Compound & Space group & Case & Method & Remark & Result \\
\hline
FePt6Cu & I4/mmm & - & EAM (force field) & - & G$_{VRH}$ 77.05 GPa; isotropic Young's modulus in the Voigt–Reuss–Hill (VRH) scheme 211.0 GPa; Poisson's ratio from the Hill-averaged bulk and shear moduli 0.369; polycrystalline P-wave velocity 4.394 km s⁻¹; transverse acoustic velocity v$_T$ in polycrystalline form 2.002 km s⁻¹; θ$_D$ from the mean sound velocity 279.2 K \\
WPd2NiGe2 & P-4m2 & at 12 GPa & r2SCAN meta-GGA & - & unit cell dimension a 3.556 Å; unit-cell edge length c 6.666 Å; ρ$_{calc}$ 11.83 g/cm³; average nearest-neighbor distance ⟨d$_{NN}$⟩ 2.447 Å; shortest Ni nearest-neighbour distance 2.510 Å; longest Ni–X distance (X = first-shell neighbor) 2.515 Å \\
HfAlNbN3 & P-3m1 & P-3m1 order with 33% unlike pairs & HSE06 hybrid DFT & doubtful: it includes the strain energy of another functional's geometry & energy difference ΔE with respect to the P3m1 ordered configuration 26.16 meV atom⁻¹ \\
TaTiCo2 & Pmmm & Pmmm order & PBEsol+DMFT & - & largest persistent d-electron local moment in the paramagnet 0.736 μB; maximum equal-time d-shell moment 1.622 μB; quasiparticle mass enhancement factor m*/m$_b$ 1.876 \\
HfS$_2$Br$_2$ & C2/m & +4.5% biaxial strain parallel to (001), zero out-of-plane strain & r2SCAN+D3(BJ) & - & computed band-gap energy 1.87 eV \\
Fe$_2$Pt$_7$ & P-31m & ε_[0001] = +1.5%, uniaxial & DFT-LDA & - & density of states N(E) averaged over approximately E$_F$ ± 0.2 eV 1.020 states/eV per atom; spin polarization near E$_F$ -22.24 %; max. atomic spin moment m$_s$ 3.034 μB \\
Ag3Cd2PO6 & C2/m & - & r2SCAN meta-GGA & - & average distance from the P site to its 6 nearest neighbors 1.740 Å \\
MnAu$_5$ & Pmmn & FM state & r2SCAN-L & - & reflectance at 589 nm 53.24 %; index of refraction n for 589 nm light 2.252; extinction coefficient k at 589 nm 2.948; index of refraction n for 193 nm light 1.414; extinction coefficient k at 193 nm 1.479 \\
Sn$_3$Ti$_2$SSe$_9$ & P3m1 & lattice fixed to that of Sn$_3$Zr$_2$SSe$_9$ & r2SCAN+rVV10 & - & average nearest-neighbor distance ⟨d$_{NN}$⟩ 2.659 Å; average distance from the Ti site to its 6 nearest neighbors 2.614 Å \\
Ca$_2$TaHfO$_6$ & R3 & - & MACE-MPA-0 (machine-learned potential) & - & bulk modulus K 144 GPa \\
MgHg$_4$SSe$_4$ & R3m & - & r2SCAN meta-GGA & - & average volume per atom 28.2 Å³ per atom \\
Cs2CdSnTeSe3 & P21 & - & r2SCAN meta-GGA & - & computed band-gap energy 1.98 eV \\
BaSrMg5Cu5 & Pmmm & - & BEEF-vdW & doubtful: it includes the strain energy of another functional's geometry & enthalpy of formation -0.08 eV/atom \\
SnMo$_2$Se$_4$Te$_2$ & P3m1 & - & rev-vdW-DF2 & - & average volume per atom 24.3 Å³ per atom \\
Zn$_7$S$_3$Se$_4$ & Imm2 & under biaxial strain of +1% in the (001) plane & r2SCAN meta-GGA & - & longest Se–X distance (X = first-shell neighbor) 2.460 Å; strain perpendicular to the (001) plane -1.200 % \\
AgCu3 & C2/m & -1.2% biaxial strain in the (001) plane & GGA-PBEsol & - & computed band-gap energy 0.00 eV \\